Computed values

According to PBEsol, Rb2Bi2O5 (P1) (remark: doubtful: the cells may differ in a second way, such as a distortion that only some of them made, so their differences needn't come from the stated change) has a D_calc of 5.947 g/cc, an average nearest-neighbor distance ⟨dNN⟩ of 2.223 Å, an a-axis lattice constant of 5.899 Å, a length of lattice vector b of 6.197 Å, a c-axis lattice parameter of 6.473 Å and a mean nearest-neighbour (NN) distance of rubidium for a coordination number of 4 of 2.847 Å. According to r2SCAN, a neutral tantalum monovacancy (V_Ta) (8-fold site) in Ta3W4 (I4/mmm) (cell size N_atoms = 35) has a N(E) within ~0.4 eV of EF of 0.680 states/eV per atom.